RPBE//rev-vdW-DF2 predicts that conversion of the ring species cyclo[C(CHCH3)CHCHCHCH]* to cyclo[C(CHCH2)CHCHCHCH]* with release of H* onto Rh(211) has a forward activation barrier from the adsorbed reactant of 0.44 eV and a transition-state energy relative to the gas-phase reactant of -1.33 eV.
rev-vdW-DF2//r2SCAN+rVV10 predicts that MoCl5 adsorbed on a full inhibitor layer of butylphosphonic acid (bound by BuPO3H2 + OH* → PC4H10O3* + H2O; 3.3 per nm²) on amorphous HfO2 surface with an OH density of 6.7 nm⁻² (1.19 nm² cell) (remark: not checked against measurements; one patch of a glass that a learned potential made; the adsorbed precursor has a lower state, perhaps behind a barrier) has an energy change on adsorption of the intact molecule (negative if bound) of -0.52 eV.
HSE gives a Sb_Ga center in CuAu-ordered Ga0.5Al0.5As [No. 115] (an ordered alloy) a full width at half maximum of the emission band at room temperature for electron capture at charge +2 of 0.26 eV.
RPBE//rev-vdW-DF2 predicts that the reaction RuOF* → RuO* + F* on Ru(0001) precovered with 23.6 B per nm² (1.02 nm² cell) (remark: the layer has a lower arrangement that the search missed; the surface itself rearranges; the search may have missed a lower arrangement of the layer; only an estimate, as no saddle converged) has a ΔE_TS relative to the clean surface (gas-phase reference for both) of -2.34 eV.
r²SCAN gives W replacing Cu at the Σ5 (310) symmetric tilt boundary about [001] in the θ phase CuAl2 (most stable site, one solute atom per 0.91 nm²) a solute-to-nearest-Al distance for the W solute of 2.51 Å, a solute-to-nearest-Cu distance for the W solute of 2.75 Å and a Voronoi volume of the W solute of 14.5 Å^3.
scalar-relativistic r2SCAN predicts that an isolated pair of neutral F and Ne atoms (lowest electronic state found, head-on collision, by centre-of-mass energy) (remark: not checked against measurements) has a r_min(E = 1000 eV) of 0.2946 Å and a r_min(E = 3000 eV) of 0.166 Å.
r2SCAN+rVV10 predicts that a single adsorbed copper atom on (110)-oriented molybdenum strained 1.5% in biaxial tension has a distance to the closest Mo atom at the transition state for the easiest surface hop of 2.48 Å, an adatom z coordinate at the saddle point of the easiest hop, with the clean surface's topmost atom at z = 0 of 1.99 Å, a Bader partial charge at the lowest-barrier hop's transition state of -0.25 e and an adatom spin moment magnitude (Hirshfeld) at the lowest-barrier hopping saddle point of 0.00 Bohr magnetons.
r2SCAN+rVV10 predicts that 1-dimethylamino-2-propanol adsorbed on hydroxylated α-Al2O3(0001), with 15.3 bridging OH per nm² (coverage 0.73 per nm², intact) has a shortest hydrogen bond (O-H···O), adsorbate H to acceptor of 1.63 Å and a largest change in O–H bond distance upon adsorption of 0.028 Å.
LAK + Boltzmann transport with a constant mean free path gives L21 Ni2ZrAl (r2SCAN structure) (remark: not checked against measurements; the lattice has imaginary phonons at 295 K in one or more functionals) an orbital magnetoresistance with the field perpendicular to the current (three-axis average, field × mean free path = 100 T nm) of 1.3 %, an orbital magnetoresistance with the field perpendicular to the current (three-axis average, field × mean free path = 1000 T nm) of 39 %, an ordinary (orbital) longitudinal magnetoresistance averaged over three axes at a field–mean-free-path product of 100 T nm of 0.81 % and an ordinary (orbital) longitudinal magnetoresistance averaged over three axes at a field–mean-free-path product of 1000 T nm of 12 %.
LAK on r2SCAN geometries gives an O atom (bonded to 1 Ga and 2 Zn; 3.30 Å from the defect) at an O vacancy (charge +2; the missing O was bonded to 1 In and 2 Ga; nearest metals In at 2.1 Å, Ga at 2.6 Å, Ga at 2.7 Å, Ga at 2.8 Å and Zn at 3.0 Å) in InGaZnO4 in the amorphous state (remark: such values missed their lab check; a learned potential made the glass; includes a lasting rearrangement of the glass) a ¹⁷O quadrupolar coupling constant C_Q of 4.52 MHz.
B3LYP-D4/C-PCM with no outer waters predicts that the water-solvated [SbF2(OH)(H2O)2] complex (distorted square pyramidal, singlet) has a d(O–H) of the most positively charged hydrogen of 0.971 Å, a ZPE of 164.3 kJ mol⁻¹ and a CN(Sb) of 5.
HSE06-D3(BJ)//r2SCAN+rVV10 predicts that the reaction Al(CH3)3(g) + H* → Al(CH3)2* + CH4(g) (exchange with a surface group; the molecule's C atom bonds to the surface group's H atom, and the rest of the molecule stays on the surface) at a surface Ga atom on H-covered GaN(0001) (H on three top atoms in four, 1.05 nm² cell) (remark: not checked against measurements; other bonds change too) has an activation barrier from the start of the path of 1.83 eV, a ΔE_TS with reactants at infinite separation as reference of 0.25 eV and a reverse activation energy from the adsorbed products of 2.20 eV.
HSE gives an O vacancy with added N near the interface of amorphous Al2O3 on bixbyite In2O3(001) (2.4 Å into the bixbyite In2O3 from interface 1) (remark: one site in one model; not checked against measurements) a reaction energy of defect passivation against N2 molecules, with E_F half the band gap below the conduction band edge of bixbyite-structured In2O3 (negative for an exothermic reaction) of 3.22 eV and a passivation reaction energy (negative if exothermic) from NH3, releasing 3/2 H2 (Fermi level at mid-gap of bixbyite In2O3) of 4.33 eV.
rev-vdW-DF2 gives CH3CH2CH2C(ads) → CH3CH2CHC(ads) + H(ads) on CoSi(100) with mixed Co/Si termination (remark: not checked against measurements) a ΔE_r (each adsorbed species calculated separately) of 0.38 eV.
HSE predicts that a Si dangling bond (Si_3≡Si•) with added O near the HfO2/Si(001) interface (0.6 Å into the Si from interface 1, the upper (001) face of Si against HfO2) (remark: one site in one model; the site was built around H, so may be tight; a lower structure may be missing; the passivant also bonds to other atoms; not checked against measurements) has an energy gain on capture of a free O atom (positive if bound) without change of the charge state -1 of 6.29 eV, an E_b vs. free O atom (E_F at Si midgap, positive if bound) of 6.00 eV and a binding energy referenced to a single O atom in vacuum (n-type limit with E_F at the Si CBM, positive for exothermic binding) of 6.29 eV.
r2SCAN+rVV10//rev-vdW-DF2 predicts that CCHCH(O)CHC adsorbed on Ir(111) (remark: the same calculation in rev-vdW-DF2 missed its lab check) has a formation energy (gas-phase references: CH4, H2O, H2) of 5.91 eV.
r2SCAN+rVV10 predicts that the etch step (*O)2SiF2 + CHF3(g) → (*O)SiF3 + *OCHF2 (CHF3 breaking the Si-O back bond; once the site has reacted with 1 HF) on OH-terminated amorphous SiO2 (4.1 OH nm⁻²) (at the Si that starts bonded to F at 1.57, F at 1.58, O at 1.60 and O at 1.61 Å, whose 1.61 Å bond breaks, 1.45 nm² cell) (remark: one patch of a glass that a learned potential made; one site of one small amorphous model; the saddle may be that of another motion; the surface is metastable, as it has a lower form) has a calculated band gap of the thin slab at the transition state, including surface states of 2.60 eV.
CCSD(T)//ωB97X-D3(BJ) predicts that the gas-phase dissociation ZrF(NMe2) → Zr(NMe2) + F (remark: not checked against measurements; a ground state's spin is unsure) has a bond cleavage energy at 0 K of 6.55 eV.
r2SCAN+rVV10 predicts that a shorted capacitor of tetragonal (P4mm) PbTiO3 (001) between SrO-ended SrRuO3(001) electrodes (17 cation planes thick, ending in TiO2, at -1% biaxial strain, cubic perovskite SrRuO3 strained to fit the film, abrupt single-domain model, planes counted from the interface that the polarization points away from) (remark: not checked against measurements) has a layer-resolved density of states at E_F for cation layer 1 of 0.0062 per eV per cation, a layer-resolved density of states at E_F for cation layer 2 of 0.00085 per eV per cation, a layer-resolved density of states at E_F for cation layer 3 of 8.3e-05 per eV per cation, a layer-resolved density of states at E_F for cation layer 4 of 2.5e-05 per eV per cation, a layer-resolved density of states at E_F for cation layer 5 of 4.1e-06 per eV per cation and a layer-resolved density of states at E_F for cation layer 6 of 5.4e-07 per eV per cation.
r²SCAN gives an O atom (bonded to 2 In and 2 Zn; 3.27 Å from the defect) at interstitial H (charge +1; as a hydroxyl; nearest metals Zn at 2.3 Å, Zn at 2.4 Å, Zn at 2.8 Å, In at 2.9 Å and Zn at 2.9 Å) in a-InGaZnO (In:Ga:Zn = 4:2:3) (remark: such values missed their lab check; a learned potential made the glass) a ¹⁷O quadrupolar coupling constant C_Q of 2.13 MHz and an EFG tensor asymmetry of 0.15.
HSE predicts that wurtzite ZnO co-doped with Na (4.17% of cation sites) and Sc (4.17% of cation sites) (stress-free, one quasi-random Zn44Na2Sc2O48 cell, single domain) (remark: not checked against measurements) has a second-order elastic constant C11 of 202 GPa, a second-order elastic constant C12 of 116 GPa, a second-order elastic constant C13 of 101 GPa, a second-order elastic constant C33 of 194 GPa and a second-order elastic constant C44 of 41 GPa.
RPBE//rev-vdW-DF2 gives the (10-12) face of WAl5 [No. 182] (outer planes as cut: Al2/AlW/Al2/AlW at depths of 0.0/0.5/1.0/1.5 Å) (remark: not checked against measurements) a work function φ of 4.03 eV.
harmonic transition-state theory on r2SCAN+rVV10//rev-vdW-DF2 predicts that cleavage of iodine from surface-bound SiBr3I, with SiBr3 and I both staying adsorbed, on NbSi2(10-12) terminated by silicon (remark: the same calculation in rev-vdW-DF2 missed its lab check on barriers) has a log10 of the forward rate constant in s⁻¹ at 200 °C of 10.3, a log10 of the forward rate constant in s⁻¹ at 300 °C of 10.7, a log10 of the forward rate constant in s⁻¹ at 400 °C of 11.0, a log10 of the reverse rate coefficient in s⁻¹ per surface site at 300 °C, for unit coverages of the reacting species of -3.1 and a log10 of the reaction probability per incident gas molecule at 300 °C of -1.1.
HSE06 + Boltzmann transport with a constant mean free path gives PtSbS [No. 198] (r2SCAN structure) (remark: the same calculation in r2SCAN missed its lab check; the mean Hall coefficient's sign depends on the scattering that is assumed) an initial slope dρ_H/dB of the ordinary Hall resistivity at 295 K (negative if electron-like) of 6.79 ×10⁻¹⁰ m³/C.